Simulation summary

Cr2AlC(0001) (P63/mmc)/SrZrN2(10-14) (R-3m) stack
functional: r2SCAN+rVV10 with HSE06 band edges
remark: this method failed a lab check: a barrier's change between two metals on one substrate
electron barrier: -0.27 eV
hole barrier: 1.42 eV